DFT results

## CaZn2O3 (space group Pmmn)
GGA-PBEsol results
volume: 11.4 Å³/atom

## Pd5ZnBi (space group P4/mmm, #123)
AM05 results
density of states within about 0.2 eV of the Fermi level: 0.560 states/eV per atom